{"formula": "monoclinic Cl₄LaSe₄Th", "sg": "C2", "xc": "HSE06+D3(BJ)", "remark": "doubtful: the cell and its end members may not have kept one structure", "E_mix (ref. ThSe₂Cl₂ and LaSe₂Cl₂, both C2/m) [meV per atom]": -9.545}